Computed values

δ3-MoN, -1% equibiaxial strain in (0001)
functional: MACE-MPA-0 (machine-learned potential)
remark: doubtful
E(ε) − E(0): 4.497 meV atom⁻¹
⟨σ∥⟩ (tension positive): -8.038 GPa

SnZnCSe (#24), -0.75% axial strain in the [010] direction
functional: PBE+D3
E(ε) − E(0): 0.230 meV atom⁻¹
uniaxial tensile stress (negative in compression): -0.494 GPa

ordered W0.5Mo0.5O3, freestanding sheet, in-plane εxx = εyy = -0.8%
functional: PBE
E(ε) − E(0): 1.811 meV atom⁻¹
average in-plane stress (tensile positive): -1.663 N/m

AlIn2AsSb2 (#22), -1.5% equibiaxial strain in (001)
functional: PET-OMat-S (machine-learned potential)
E(ε) − E(0): 3.606 meV atom⁻¹
⟨σ∥⟩ (tension positive): -1.588 GPa

SnTiBa2O6 (#225), +1.5% equibiaxial strain in (110)
functional: rigid-ion Morse (force field)
E(ε) − E(0): 5.932 meV atom⁻¹
⟨σ∥⟩ (tension positive): 4.619 GPa

rock-salt PbTe, +0.5% equibiaxial strain in (001)
functional: LDA
E(ε) − E(0): 0.685 meV atom⁻¹
⟨σ∥⟩ (tension positive): 0.682 GPa

tetragonal Mn2Sb, biaxially strained by -2.4% in the (001) plane, cell otherwise fixed
functional: PBE
remark: doubtful
E(ε) − E(0): 12.58 meV atom⁻¹

ordered Ga0.5Al0.5As0.5Sb0.5 (#156), +2% equibiaxial strain in (0001)
functional: MACE-MPA-0+D3(BJ) (machine-learned potential)
E(ε) − E(0): 8.180 meV atom⁻¹
⟨σ∥⟩ (tension positive): 2.490 GPa

ordered CsBr0.5I0.5 (#123), -0.5% equibiaxial strain in (001)
functional: PBE
E(ε) − E(0): 0.215 meV atom⁻¹
⟨σ∥⟩ (tension positive): -0.135 GPa

Ta2MgO6 (#136), +1.6% axial strain in the [001] direction
functional: SevenNet-0 (machine-learned potential)
E(ε) − E(0): 2.344 meV atom⁻¹
uniaxial tensile stress (negative in compression): 3.989 GPa

ordered Sn0.25Si0.75C (#215), -1% axial strain in the [111] direction
functional: LDA
E(ε) − E(0): 1.672 meV atom⁻¹
uniaxial tensile stress (negative in compression): -4.791 GPa

ordered Mg0.5Zn0.5O (#156), biaxially strained by +3% in the (0001) plane, cell otherwise fixed
functional: rigid-ion Morse (force field)
E(ε) − E(0): 19.35 meV atom⁻¹
⟨σ∥⟩ (tension positive): 8.117 GPa

ordered Zr0.5Ti0.5O2 (#119), -1% equibiaxial strain in (001)
functional: LDA
E(ε) − E(0): 2.264 meV atom⁻¹
⟨σ∥⟩ (tension positive): -2.766 GPa

Sn5MgO6 (#8), [010] axis strained by +2.4%, remaining dimensions unchanged
functional: CHGNet 0.3.0 (machine-learned potential)
E(ε) − E(0): 3.087 meV atom⁻¹
uniaxial tensile stress (negative in compression): 2.066 GPa

defect chalcopyrite In2ZnSe4, +2.25% equibiaxial strain in (001)
functional: r2SCAN
E(ε) − E(0): 4.163 meV atom⁻¹
⟨σ∥⟩ (tension positive): 1.040 GPa

Bi2S3 (#166), biaxially strained by +1.5% in the (0001) plane, cell otherwise fixed
functional: r²SCAN+D4
E(ε) − E(0): 4.083 meV atom⁻¹
⟨σ∥⟩ (tension positive): 1.722 GPa